Formula & Symmetry & Case & Method & Remark & Relative resistivity change in a transverse magnetic field (orbital effect, averaged over three axes, B times mean free path of 100 T nm) [%] & Relative resistivity change in a transverse magnetic field (orbital effect, averaged over three axes, B times mean free path of 1000 T nm) [%] & Longitudinal orbital magnetoresistance Δρ/ρ at Bℓ = 100 T nm, averaged over three axes [%] & Longitudinal orbital magnetoresistance Δρ/ρ at Bℓ = 1000 T nm, averaged over three axes [%] \\
\hline
ScNi$_{4}$As$_{2}$ & P4$_{2}$/mnm & relaxed using the r2SCAN functional & LAK + Boltzmann transport with a constant mean free path & not checked against measurements & 3.0 & 55 & 1.5 & 19 \\
spinel CuIr$_{2}$S$_{4}$ & - & relaxed using the r2SCAN functional & LAK + Boltzmann transport with a constant mean free path & not checked against measurements & 1.3 & 43 & 0.82 & 20 \\
Y$_{2}$Ni$_{2}$In & Cmmm & after r2SCAN structural relaxation, unit cell with c < a < b & LAK + Boltzmann transport with a constant mean free path & not checked against measurements & 1.9 & 49 & 0.76 & 15 \\
Hf5Si3 & P63/mcm & r2SCAN structure & PBEsol + Boltzmann transport with a constant mean free path & not checked against measurements & 2.4 & 42 & 1.1 & 14 \\
CaGe & Cmcm & after r2SCAN structural relaxation, unit cell with c < a < b & r2SCAN + SOC + Boltzmann transport with a constant mean free path & not checked against measurements & 0.98 & 34 & 0.21 & 5.8 \\
TaCoSi & Pnma & geometry optimized at the r²SCAN level, axis convention b < a < c & HSE06 + Boltzmann transport with a constant mean free path & not checked against measurements & 1.7 & 57 & 0.52 & 14 \\
La3Ga4Cl & I4/mcm & r2SCAN structure & HSE06 + Boltzmann transport with a constant mean free path & not checked against measurements & 3.3 & 94 & 0.74 & 11 \\
Y2Ru3Ge5 & Ibam & r2SCAN structure, axes c < a < b & r2SCAN + Boltzmann transport with a constant mean free path & not checked against measurements & 7.5 & 160 & 3.3 & 30 \\
stumpflite (PtSb) & - & relaxed using the r2SCAN functional & HSE06 + Boltzmann transport with a constant mean free path & not checked against measurements & 1.7 & 38 & 0.60 & 12 \\
α-ThSi2-type calcium disilicide & - & relaxed using the r2SCAN functional & LAK + Boltzmann transport with a constant mean free path & not checked against measurements & 2.2 & 45 & 0.89 & 17 \\
TlCu$_{4}$S$_{3}$ & P4/mmm & relaxed using the r2SCAN functional & r2SCAN + Boltzmann transport with a constant mean free path & not checked against measurements & 1.6 & 53 & 0.75 & 15 \\
Ag$_{2}$BiO$_{3}$ & Pnna & crystal structure from r²SCAN, cell edges a, b, c in order of increasing length & r2SCAN + SOC + Boltzmann transport with a constant mean free path & not checked against measurements; its Fermi surface is small, so slight doping could change this greatly & 6.1 & 150 & 3.2 & 39 \\